First-principles data

[DFT (PBEsol)] ordered Mg0.5Cd0.5S (P-4m2), lattice parameters set to MgCdSe2 values: elastic stiffness constant C33 = 46.98 GPa, elastic stiffness constant C44 = 26.36 GPa, ν (Hill average) = 0.236, longitudinal wave velocity of the polycrystalline aggregate = 4.325 km s⁻¹, polycrystalline transverse sound velocity = 2.543 km s⁻¹, θD from the mean sound velocity = 279.6 K
[DFT (PBEsol)] Na2Li2CaBi2 (R-3m): elastic stiffness constant C33 = 42.15 GPa, elastic stiffness constant C44 = 16.92 GPa, ν (Hill average) = 0.208, longitudinal wave velocity of the polycrystalline aggregate = 3.293 km s⁻¹, polycrystalline transverse sound velocity = 1.999 km s⁻¹, θD from the mean sound velocity = 221.8 K
[HSE06 hybrid DFT] Ir5Pd (P4/mmm): elastic stiffness constant C33 = 517.0 GPa, elastic stiffness constant C44 = 218.2 GPa, ν (Hill average) = 0.263, longitudinal wave velocity of the polycrystalline aggregate = 5.390 km s⁻¹, polycrystalline transverse sound velocity = 3.059 km s⁻¹, θD from the mean sound velocity = 419.1 K
[r2SCAN meta-GGA] Ca2ZrTiN4 (P4mm): elastic stiffness constant C33 = 205.8 GPa, elastic stiffness constant C44 = 55.99 GPa, ν (Hill average) = 0.396
[r2SCAN meta-GGA] Ca3Cu2Hg2P4 (P-3m1): elastic stiffness constant C33 = 90.60 GPa, elastic stiffness constant C44 = 21.47 GPa, ν (Hill average) = 0.277, longitudinal wave velocity of the polycrystalline aggregate = 4.450 km s⁻¹, polycrystalline transverse sound velocity = 2.470 km s⁻¹, θD from the mean sound velocity = 300.2 K
[DFT-LDA] CaTiCl6 (R-3): elastic stiffness constant C33 = 57.19 GPa, elastic stiffness constant C44 = 21.79 GPa, ν (Hill average) = 0.309, longitudinal wave velocity of the polycrystalline aggregate = 4.520 km s⁻¹, polycrystalline transverse sound velocity = 2.376 km s⁻¹, θD from the mean sound velocity = 280.3 K
[HSE06 hybrid DFT] Sc4ZrZn5 (P4/mmm): elastic stiffness constant C33 = 123.2 GPa, elastic stiffness constant C44 = 81.45 GPa, ν (Hill average) = 0.241, longitudinal wave velocity of the polycrystalline aggregate = 5.392 km s⁻¹, polycrystalline transverse sound velocity = 3.150 km s⁻¹, θD from the mean sound velocity = 391.3 K
[DFT (PBEsol)] CaZrO3 (P4/mbm): elastic stiffness constant C33 = 408.2 GPa, elastic stiffness constant C44 = 89.16 GPa, median optical transition energy = 7.534 eV, ν (Hill average) = 0.254, longitudinal wave velocity of the polycrystalline aggregate = 7.893 km s⁻¹, polycrystalline transverse sound velocity = 4.532 km s⁻¹
[HSE06+D3] LaBr3 (R-3), lattice parameters set to YBr3 values: elastic stiffness constant C33 = 17.83 GPa, elastic stiffness constant C44 = 2.66 GPa, ν (Hill average) = 0.401
[r2SCAN meta-GGA] V4GaC2As (P-6m2): elastic stiffness constant C33 = 326.9 GPa, elastic stiffness constant C44 = 164.8 GPa, ν (Hill average) = 0.233, longitudinal wave velocity of the polycrystalline aggregate = 7.481 km s⁻¹, polycrystalline transverse sound velocity = 4.412 km s⁻¹, θD from the mean sound velocity = 639.2 K
[HSE06 hybrid DFT] SnGeO4 (I-4m2): elastic stiffness constant C33 = 260.2 GPa, elastic stiffness constant C44 = 66.22 GPa, ν (Hill average) = 0.327, longitudinal wave velocity of the polycrystalline aggregate = 6.874 km s⁻¹, polycrystalline transverse sound velocity = 3.486 km s⁻¹, θD from the mean sound velocity = 509.1 K
[r2SCAN+D3(BJ)] 1T-PtS2: elastic stiffness constant C33 = 25.56 GPa, elastic stiffness constant C44 = 26.81 GPa, ν (Hill average) = 0.211
[DFT (PBEsol)] GaAl2Sb3 (P3m1): elastic stiffness constant C33 = 113.5 GPa, elastic stiffness constant C44 = 23.53 GPa, ν (Hill average) = 0.269, Vickers hardness (empirical model) = 4.439 GPa, longitudinal wave velocity of the polycrystalline aggregate = 4.459 km s⁻¹, polycrystalline transverse sound velocity = 2.506 km s⁻¹
[DFT (PBEsol)] Sc4Sb2PTe (P4/mmm): elastic stiffness constant C33 = 183.8 GPa, elastic stiffness constant C44 = 30.75 GPa, ν (Hill average) = 0.260, longitudinal wave velocity of the polycrystalline aggregate = 5.125 km s⁻¹, polycrystalline transverse sound velocity = 2.917 km s⁻¹, θD from the mean sound velocity = 340.0 K
[r2SCAN meta-GGA] PbSnO3 (R-3): elastic stiffness constant C33 = 14.45 GPa, elastic stiffness constant C44 = 14.26 GPa, ν (Hill average) = 0.236, longitudinal wave velocity of the polycrystalline aggregate = 3.030 km s⁻¹, polycrystalline transverse sound velocity = 1.781 km s⁻¹, θD from the mean sound velocity = 227.8 K
[HSE06 hybrid DFT] Rb2SnH5F (I4mm): elastic stiffness constant C33 = 20.34 GPa, elastic stiffness constant C44 = 6.39 GPa, ν (Hill average) = 0.303, longitudinal wave velocity of the polycrystalline aggregate = 2.640 km s⁻¹, polycrystalline transverse sound velocity = 1.402 km s⁻¹, θD from the mean sound velocity = 178.0 K
[DFT (PBEsol)] Zr8Nb (I4/mmm): elastic stiffness constant C33 = 134.8 GPa, elastic stiffness constant C44 = 32.64 GPa, ν (Hill average) = 0.378, longitudinal wave velocity of the polycrystalline aggregate = 4.334 km s⁻¹, polycrystalline transverse sound velocity = 1.921 km s⁻¹, θD from the mean sound velocity = 232.5 K
[DFT (PBEsol)] Ni5CdP (P4/mmm), lattice parameters set to Ni5InP values: elastic stiffness constant C33 = 266.7 GPa, elastic stiffness constant C44 = 72.64 GPa, ν (Hill average) = 0.332, longitudinal wave velocity of the polycrystalline aggregate = 5.672 km s⁻¹, polycrystalline transverse sound velocity = 2.843 km s⁻¹, θD from the mean sound velocity = 414.6 K
[DFT (PBEsol)] TlGaF6 (R-3): elastic stiffness constant C33 = 74.84 GPa, elastic stiffness constant C44 = 41.30 GPa, ν (Hill average) = 0.191, longitudinal wave velocity of the polycrystalline aggregate = 3.192 km s⁻¹, polycrystalline transverse sound velocity = 1.973 km s⁻¹, θD from the mean sound velocity = 271.6 K
[r2SCAN meta-GGA] V4ZnC2As (P-6m2): elastic stiffness constant C33 = 291.3 GPa, elastic stiffness constant C44 = 136.1 GPa, ν (Hill average) = 0.228, longitudinal wave velocity of the polycrystalline aggregate = 7.289 km s⁻¹, polycrystalline transverse sound velocity = 4.326 km s⁻¹, θD from the mean sound velocity = 625.9 K
[DFT (PBEsol)] Cs2TcFCl5 (I4mm): elastic stiffness constant C33 = 19.88 GPa, elastic stiffness constant C44 = 7.64 GPa, ν (Hill average) = 0.284, longitudinal wave velocity of the polycrystalline aggregate = 2.285 km s⁻¹, polycrystalline transverse sound velocity = 1.256 km s⁻¹, θD from the mean sound velocity = 137.2 K
[r2SCAN meta-GGA] Pd4NiAuIn6 (I4/mmm): elastic stiffness constant C33 = 150.3 GPa, elastic stiffness constant C44 = 43.86 GPa, ν (Hill average) = 0.392, longitudinal wave velocity of the polycrystalline aggregate = 3.864 km s⁻¹, polycrystalline transverse sound velocity = 1.630 km s⁻¹, θD from the mean sound velocity = 211.3 K
[DFT (PBEsol)] LaNi2N4 (I41/a): elastic stiffness constant C33 = 346.1 GPa, elastic stiffness constant C44 = 36.06 GPa, ν (Hill average) = 0.427, longitudinal wave velocity of the polycrystalline aggregate = 5.137 km s⁻¹, polycrystalline transverse sound velocity = 1.837 km s⁻¹, θD from the mean sound velocity = 277.8 K
[rev-vdW-DF2] H4NI (P4/nmm): elastic stiffness constant C33 = 22.00 GPa, elastic stiffness constant C44 = 7.24 GPa, ν (Hill average) = 0.232